cubic Li2PdH6 (#225) by LDA => bulk elastic modulus 37 GPa